First-principles data

At the rev-vdW-DF2 level, AlH2(Me-amd) adsorbed on Al-terminated NiAl(100) (Me-amd: N,N'-dimethylacetamidinate) shows a zero-point energy change on adsorption of 0.04 eV, a work function change on adsorption (one adsorbate per 1.0 nm²) of -0.37 eV and a highest harmonic wavenumber of the adsorbate of 2998 cm-1.